DFT results

- hydroxylated wurtzite ZnO(0001), with 5.6 bridging OH per nm², ordered monolayer of the silanetriol C12H28O3Si (O-H* + R-Si(OH)3 → O-Si(OH)2R* + H2O, R = dodecyl), molecular coverage 3.7 nm⁻², 2 per periodic cell: r2SCAN+rVV10 on rev-vdW-DF2 geometries (remark: not checked against measurements; the polar slab has an unscreened field; the silanes aren't cross-linked; protons moved, so the layer isn't quite the equation's product; includes a rearrangement of the surface) reaction energy per molecule (from the uncoated surface and the gas, negative if favourable) -2.53 eV
- bare Ir(111), ordered monolayer of the phosphonic acid C18H39O3P (R-PO(OH)2 → RPO3H* + ½ H2, R = octadecyl), 3.93 molecules per nm², 1 per cell: rev-vdW-DF2 (remark: not checked against measurements; a thicker slab probably binds a little more strongly) reaction energy per molecule (from the uncoated surface and the gas, negative if favourable) -2.75 eV, reaction energy per area (from the uncoated surface and the gas, negative if favourable) -10.8 eV/nm²
- uncoated rutile-phase TiO2(110), ordered monolayer of the carboxylic acid C8H8O2 (R-COOH → RCOO* + H*, R = benzyl, H* on a surface anion), molecular coverage 3.49 nm⁻², 2 per periodic cell: BEEF-vdW on rev-vdW-DF2 geometries (remark: not checked against measurements; sensitive to the slab's thickness) reaction energy per molecule (from the uncoated surface and the gas, negative if favourable) -1.45 eV
- bare Ni(111) surface, ordered monolayer of the phosphonic acid C7H9O3P (R-PO(OH)2 → RPO3H* + ½ H2, R = benzyl), molecular coverage 3.21 nm⁻², 1 per periodic cell: rev-vdW-DF2 (remark: not checked against measurements) reaction energy per molecule (from the uncoated surface and the gas, negative if favourable) -1.87 eV, reaction energy per area (from the uncoated surface and the gas, negative if favourable) -6.0 eV/nm², work function of the uncoated surface 5.36 eV